Simulation summary

compound	symmetry	case	theory	remark	ionization potential (semilocal DFT) [eV]	semilocal electron affinity χ = E_vac − EC [eV]
rhombohedral InSiSe3(0001) surface	#148	-	r2SCAN+rVV10	-	6.03	4.74
MgNiSiO4 olivine(010) surface	-	-	r2SCAN+U+rVV10	-	6.64	2.24
rhombohedral TlSmS2(10-14) surface	#166	against: water	r2SCAN+rVV10	4f levels left out	4.37	2.60
monoclinic Ag3SbTe2S2(001) surface	#5	atoms: as cut	r2SCAN+rVV10	-	4.81	4.27